Tl₂CuNiCl₆ in I4/mmm, tetragonal by r²SCAN+U shifted to the HSE06 gap => refractive index n (λ → ∞) 2.24, optical permittivity ε_opt 5.02, RI at 589 nm 3.07, static electronic birefringence 0.236, birefringence at a wavelength of 589 nm 1.047, optical absorption edge at 1 μm⁻¹ (direct transitions only) 2.05 eV
Fr₄PtS in P4/mmm, tetragonal by r²SCAN shifted to the HSE06 gap with spin–orbit coupling => refractive index n (λ → ∞) 2.20, optical permittivity ε_opt 4.84, RI at 589 nm 2.45, static electronic birefringence 0.019, birefringence at a wavelength of 589 nm 0.024, optical absorption edge at 1 μm⁻¹ (direct transitions only) 1.67 eV